Computed values

1. SrO2 [P42/mnm]: MACE-MPA-0 (machine-learned potential) energy relative to the C2/c structure 68.89 meV/atom